Y2O2(SeO3) [#2] | DFT-r2SCAN | magnetic moment 0.0 μ_B/atom
PuNiSi3 [#107] | DFT-r2SCAN | magnetic moment 1.0 μ_B/atom
LuMg2 [#129] | DFT-PBE | magnetic moment 0.0 μ_B/atom
Al2CO [#33] | DFT-r2SCAN | magnetic moment 0.0 μ_B/atom
Y3GaPI [#156] | DFT-r2SCAN (remark: the magnetic order is undecided) | magnetic moment 0.0 μ_B/atom
Ni6BC [#31] | DFT-r2SCAN | magnetic moment 0.0 μ_B/atom
Ag5Ga5Te6S4 [#3] | r2SCAN+rVV10 | magnetic moment 0.0 μ_B/atom
Nb2SeS3 [#6] | optB86b-vdW | magnetic moment 0.0 μ_B/atom
Ca2Cu10H [#38] | DFT-r2SCAN | magnetic moment 0.0 μ_B/atom
LaRu2P [Cmcm] | DFT-r2SCAN (remark: the magnetic order is undecided) | magnetic moment 0.0 μ_B/atom
half-Heusler MnNiSb [#216] | DFT-r2SCAN | magnetic moment 1.4 μ_B/atom [experiment: saturation moment per atom = 1.3 μB (C1b)]
W2O5Cl2 [#42] | r2SCAN+D4 | magnetic moment 0.0 μ_B/atom